Computed values

Crystal, Space group, Method, Theoretical onset above band gap [eV], Onset of direct absorption at 10 per μm [eV], Direct absorption at 589 nm [per μm], Efficiency of an ideal solar cell 0.5 μm thick by direct absorption [%]
monoclinic PSe2, No. 12, r2SCAN+rVV10 shifted to the HSE06 gap, 0.23, 1.46, 40, 23.6
monoclinic C4O8N8Cl4, No. 14, r2SCAN+rVV10 shifted to the HSE06 gap, 0.04, 3.38, 0.00, 4.0